Calculated properties

When BiTiO3 [P63/mmc] (on the lattice of GdTiO3) is calculated with DFT-PBEsol, the R at 589 nm is 10.21 %, the index of refraction at 589 nm is 1.334, the k at 589 nm is 0.704, the index of refraction at 193 nm is 2.114 and the k at 193 nm is 1.716.
We ran HSE06+BSE on MgTe [Fm-3m] (+1% uniaxial strain along [001], other dimensions held) and found that its R at 589 nm is 30.14 % and its index of refraction at 589 nm is 3.435.